First-principles data

compound & symmetry & case & theory & remark & result \\
\hline
bare monoclinic HfO2(-111) & - & gain peak (mostly the antisymmetric deformation of CH3 bonded to N; the higher in wavenumber of 2 such) in the infrared difference spectrum (after less before, reacting groups only, field normal to the surface, 20 cm-1 line width) of the step SiMe2(NMe2)2 → SiMe2(NMe2)* + NMe2*, 1.3 nm² cell & r2SCAN+rVV10 & not checked against measurements; the product may have lower forms & infrared intensity gained (per cell, as that of one line of the same height) 7.6 km/mol \\
NiSi2 & Fm-3m & Mn on Ni's site & r2SCAN & not checked against measurements & solution energy (against bulk Mn and bulk Ni) -0.26 eV \\
an O vacancy with added N near the interface of amorphous Al2O3 on amorphous InGaZnO4 & - & 6.6 Å into the amorphous InGaZnO4 from interface 2 & HISS & one site in one model; a metastable level in HSE06; includes a wider rearrangement of the stack; its depth differs with its charge; the same calculation in HSE06 missed its lab check & transition level above valence band of amorphous InGaZnO4 (+1/0) 2.46 eV \\
an O vacancy near the interface of amorphous La2O3 on amorphous SiO2 & - & 2.4 Å into the amorphous La2O3 from interface 1, total charge 0, reaction: the O vacancy + H2 → 2 H on its cations & r2SCAN+rVV10 & one path at one site in one model; the start was held apart, and is no minimum; a lower spin state wasn't relaxed; not checked against measurements & energy of the initial state relative to the neutral site alone and H2 in the gas 0.04 eV \\
reaction Ni(acac)2* → Ni(CH3C(O)CHC(CH2)O)(acac)* + H* on Ni/Si-terminated NiSi(010) (axes b < a < c) & - & acac: acetylacetonate & rev-vdW-DF2 & this method puts whole depositions too far uphill & reaction energy (each species adsorbed separately) -0.51 eV \\
α-GaN & - & complex formed by Li incorporated on the Ga sublattice and Fe incorporated on the Ga sublattice (Li_Ga–Fe_Ga), charge +1, spin 3, about Cs symmetry, nucleus: N with 1 Fe at 1.84 Å, 2 Ga at 1.96 Å and 1 Li at 2.04 Å, 1.84 Å from the atom with the most spin & PBEsol on HSE06 geometries & may be spin-contaminated; not a gapped ground state in this method & isotropic ¹⁴N hyperfine coupling a 2.81 MHz; axial ¹⁴N hyperfine coupling b (A∥ = a + 2b) -1.53 MHz; quadrupole coupling eQVzz/h of ¹⁴N 1.57 MHz; net spin on the atom (in its Voronoi cell) 0.114 electrons \\
the gas-phase dissociation SbCl3(py) → SbCl3 + pyridine & - & py: pyridine & B2GP-PLYP-D3(BJ)//ωB97X-D3(BJ) & not checked against measurements & bond dissociation energy at 0 K 0.57 eV \\
a-InGaZnO4 surface at a coverage of 6.9 OH/nm² & - & band of the O-H stretch of OH bonded to Ga (one mode per cell) at the reacting site before the step O-H* + O-ZnEt* → (O)2Zn* + C2H6 (earlier: ZnEt2 binds at O-H and loses Et as C2H6), 1.2 nm² cell & rev-vdW-DF2 & not checked against measurements; one small patch, and a learned potential made the glass & infrared intensity (per cell, field normal to the surface) 2.9 km/mol \\
α-quartz GeO2 & P3121 & Al on Ge's site next to Si on Ge's site, charge -1, C1 symmetry, local vibrational mode: the 8th highest of 11, in a phonon gap & r2SCAN & its lab check passed, but had no case like this & harmonic wavenumber 411 cm-1; harmonic wavenumber (³⁰Si in place of ²⁸Si at the defect's Si) 408 cm-1 \\
zinc-blende Si0.5Ge0.5 & - & complex formed by a Si vacancy defect and Sn incorporated on the Ge sublattice (Vac_Si–Sn_Ge), an ordered alloy, charge 0, spin 1, about C3v symmetry, nucleus: Sn with 3 Si at 2.69 to 2.70 Å, part of the defect, 3.12 Å from the atom with the most spin & DD-PBE0 on HSE06 geometries & the ground state is unsure; probably depends on the cell's size; the isotropic part lacks core polarization & isotropic ¹¹⁹Sn hyperfine coupling a 145 MHz; axial ¹¹⁹Sn hyperfine coupling b (A∥ = a + 2b) 2.45 MHz \\
amorphous oxide of Ga and Zn in the atomic ratio 1:1 & - & Ga atom (bonded to 5 O; 3.85 Å from the defect) at interstitial H (charge -1; as H on metal; nearest metals Zn at 1.6 Å, Zn at 1.7 Å, Ga at 3.2 Å, Ga at 3.2 Å and Ga at 3.5 Å) & r2SCAN & not checked against measurements; a learned potential made the glass; usually not the lowest form at this charge; includes a lasting rearrangement of the glass; without the cell's charged background, about 0.2 eV higher per unit of positive charge; with the core hole its sign may differ & initial-state Ga 1s binding-energy shift (relative to its element's mean in the defect-free film) 0.18 eV; initial-state Ga 1s binding-energy shift (relative to the same atom without the defect) 0.03 eV \\
bare Ag(111) following fluorine adsorption, 10.4 × 10¹⁴ cm⁻² F added & - & 0.86 nm² cell & rev-vdW-DF2//r2SCAN+rVV10 & a rebuilt layer, which a real surface needn't reach; r2SCAN+rVV10 missed its lab check on level shifts & work function 6.42 eV; change in work function from the unmodified surface 1.68 eV \\
rock-salt PbSe & Fm-3m, #225 & W incorporated on the Pb sublattice (W_Pb) & DD-RSH-CAM & spin-orbit coupling matters here, and is left out; less sure for a partly filled d or f shell; a charge may not be stable; this method missed its lab check & transition level above valence band (+4/+3) 0.01 eV; transition level below conduction band (+4/+3) 0.52 eV; transition level above valence band (+3/+2) 0.02 eV; transition level below conduction band (+3/+2) 0.52 eV; transition level above valence band (+2/+1) 0.17 eV; transition level below conduction band (+2/+1) 0.37 eV \\
HfZrO4 & Pc & Ga on Hf's site next to La on Zr's site, polar orthorhombic phase, Hf and Zr in alternate (001) planes, charge -1, spin 1/2, about C1 symmetry, nucleus: O with 2 Zr at 2.05 to 2.16 Å and 1 Hf at 2.13 Å, 2.68 Å from the atom with the most spin & HSE06 & this charge is never the stable one & principal ¹⁷O hyperfine value (smallest in size) 0.59 MHz; principal ¹⁷O hyperfine value (middle in size) 0.67 MHz; principal ¹⁷O hyperfine value (largest in size) -8.46 MHz; core-polarization part of the isotropic ¹⁷O hyperfine coupling 2.35 MHz \\
gas-phase reaction WCl5 + SiH3NHSiH3 → W(N(SiH3)2)Cl4 + HCl & - & second reactant: a molecular model of an imide bridge; surface modeled: silicon nitride & ωB97X-D3(BJ) & - & reaction entropy at 298 K and 1 bar -37.1 J/(mol K) \\
wurtzite AlN & - & complex formed by O incorporated on the N sublattice and Ca incorporated on the Al sublattice (O_N–Ca_Al), charge +1, spin 1/2, about C1 symmetry, nucleus: Al with 4 N at 1.86 to 1.91 Å, 1.91 Å from the atom with the most spin & r2SCAN on HSE06 geometries & - & quadrupole coupling eQVzz/h of ²⁷Al 6.16 MHz; net spin on the atom (in its Voronoi cell) -0.006 electrons \\